DFT results

At the r2SCAN on r2SCAN+rVV10 geometries level, a surface Mo atom (bonded to O and 10 Mo, and to S of the adsorbate; 1.1 Å below the adsorbate-free surface's top heavy atom) beside reacted MeSH (split into CH3S (on Mo) and H (on Mo)) on Mo(110)-(2×1)-O (θ = 1/2, 3-fold hollow sites) (coverage 0.89 per nm²) (remark: other products may be lower) shows a ground-state partial charge on Mo from Bader analysis of 0.54 e and a Bader atomic charge q(Mo) in the core-hole final state, hole charge counted of 0.08 e.